Calculated properties

crystal  symmetry  method  result
Ba₂PtAu  Fm-3m  r2SCAN  nearest-neighbour bond length d(Ba–Au) 3.38 Å; nearest-neighbour bond length d(Ba–Pt) 3.38 Å
La₂Pd₄AgSi₃  P-4m2  r2SCAN  nearest-neighbour bond length d(Pd–Si) 2.38 Å; nearest-neighbour bond length d(Pd–Ag) 2.61 Å; nearest-neighbour bond length d(La–Pd) 3.24 Å
LaZn₂Ge  P4/mmm  r2SCAN  nearest-neighbour bond length d(La–Ge) 3.06 Å; dNN(Zn–Zn) 3.06 Å
Ca₆Sn₂NH  Fm-3m  r2SCAN  nearest-neighbour bond length d(Ca–N) 2.36 Å; nearest-neighbour bond length d(Ca–H) 2.55 Å; nearest-neighbour bond length d(Ca–Sn) 3.47 Å
SnNb₅Se₈  C2/m  r2SCAN  nearest-neighbour bond length d(Nb–Se) 2.52 Å; nearest-neighbour bond length d(Sn–Se) 3.28 Å
CoPt₉Sn₂  P4/mmm  r2SCAN  nearest-neighbour bond length d(Co–Pt) 2.73 Å; dNN(Pt–Pt) 2.73 Å; nearest-neighbour bond length d(Pt–Sn) 2.81 Å
Ho5Ir2  C2/c  r2SCAN  nearest-neighbour bond length d(Ho–Ir) 2.72 Å
Y₃ScPt₁₂  P4/mmm  r2SCAN  dNN(Pt–Pt) 2.80 Å; nearest-neighbour bond length d(Sc–Pt) 2.80 Å; nearest-neighbour bond length d(Y–Pt) 2.88 Å
Cu6GeWSe8  P63mc  r2SCAN  nearest-neighbour bond length d(Cu–Se) 2.40 Å; nearest-neighbour bond length d(Ge–Se) 2.40 Å; nearest-neighbour bond length d(W–Se) 2.40 Å
PdAl₂Cl₈  P2₁/c  r²SCAN+rVV10  nearest-neighbour bond length d(Al–Cl) 2.09 Å; nearest-neighbour bond length d(Pd–Cl) 2.32 Å
InGe₆Se₈  R-3  r²SCAN+rVV10  nearest-neighbour bond length d(Ge–Se) 2.50 Å; nearest-neighbour bond length d(In–Se) 2.76 Å
Rb2PaSnSe4  P2/m  r²SCAN+rVV10  nearest-neighbour bond length d(Pa–Se) 2.83 Å; nearest-neighbour bond length d(Sn–Se) 3.01 Å; nearest-neighbour bond length d(Rb–Se) 3.37 Å
Ba₅Sr₂In₅  R-3m  r2SCAN  nearest-neighbour bond length d(Sr–In) 3.36 Å; nearest-neighbour bond length d(Ba–In) 3.55 Å
Y₂ScAu₆  C2/m  r2SCAN  dNN(Au–Au) 2.92 Å; nearest-neighbour bond length d(Sc–Au) 2.94 Å; nearest-neighbour bond length d(Y–Au) 2.97 Å
CuBrCl  Cmc2₁  r²SCAN+rVV10  nearest-neighbour bond length d(Cu–Cl) 2.29 Å; nearest-neighbour bond length d(Cu–Br) 2.41 Å
LaHgTc₂O₈  P-3m1  r²SCAN+rVV10  nearest-neighbour bond length d(Tc–O) 1.70 Å; nearest-neighbour bond length d(La–O) 2.40 Å; nearest-neighbour bond length d(Hg–O) 3.11 Å
Mg₆ZnAl  P-6m2  r2SCAN  dNN(Mg–Mg) 3.00 Å; nearest-neighbour bond length d(Mg–Zn) 3.01 Å; nearest-neighbour bond length d(Mg–Al) 3.02 Å
Na₃CeI₄Br₂  C2  r²SCAN+U  nearest-neighbour bond length d(Ce–Br) 2.94 Å; nearest-neighbour bond length d(Na–Br) 2.97 Å; nearest-neighbour bond length d(Ce–I) 3.16 Å
TiMnFe₄  F-43m  r2SCAN  dNN(Fe–Fe) 2.38 Å; nearest-neighbour bond length d(Mn–Fe) 2.80 Å; nearest-neighbour bond length d(Ti–Fe) 2.80 Å
Zr₆Ir₅Pd  P2/m  r2SCAN  nearest-neighbour bond length d(Zr–Ir) 2.81 Å; nearest-neighbour bond length d(Zr–Pd) 2.87 Å
Mg₅SeS₄  I4/mmm  r2SCAN  nearest-neighbour bond length d(Mg–S) 2.56 Å; nearest-neighbour bond length d(Mg–Se) 2.63 Å
YSc₃Au₂  Pmc2₁  r2SCAN  nearest-neighbour bond length d(Sc–Au) 2.70 Å; nearest-neighbour bond length d(Y–Au) 2.88 Å
Tl₄Sm₃DyS₈  R-3m  r²SCAN+rVV10  nearest-neighbour bond length d(Dy–S) 2.76 Å; nearest-neighbour bond length d(Sm–S) 2.80 Å; nearest-neighbour bond length d(Tl–S) 3.21 Å
YScZn  P63/mmc  r2SCAN  nearest-neighbour bond length d(Y–Zn) 2.87 Å; dNN(Sc–Sc) 3.21 Å
EuF3  P-3m1  r2SCAN  nearest-neighbour bond length d(Eu–F) 2.22 Å
PbNbVO₆  P3  r2SCAN  nearest-neighbour bond length d(V–O) 1.74 Å; nearest-neighbour bond length d(Nb–O) 1.88 Å; nearest-neighbour bond length d(Pb–O) 2.45 Å
Ce₃Rh₂  R-3  r2SCAN  nearest-neighbour bond length d(Ce–Rh) 2.78 Å
Zr₄Rh₃Au  Imm2  r2SCAN  nearest-neighbour bond length d(Zr–Rh) 2.70 Å; nearest-neighbour bond length d(Zr–Au) 2.85 Å
Ba2YF7  Pnma  r2SCAN  nearest-neighbour bond length d(Y–F) 2.14 Å; nearest-neighbour bond length d(Ba–F) 2.56 Å
C3H10N2O2  Pna21  r²SCAN+rVV10  nearest-neighbour bond length d(H–N) 1.02 Å; nearest-neighbour bond length d(C–H) 1.09 Å; nearest-neighbour bond length d(C–O) 1.27 Å
LaCoSi2  Cmcm  r2SCAN  nearest-neighbour bond length d(Co–Si) 2.29 Å; nearest-neighbour bond length d(La–Si) 3.11 Å
Sc₈P₃OS₄  R-3m  r2SCAN  nearest-neighbour bond length d(Sc–O) 2.45 Å; nearest-neighbour bond length d(Sc–P) 2.55 Å; nearest-neighbour bond length d(Sc–S) 2.62 Å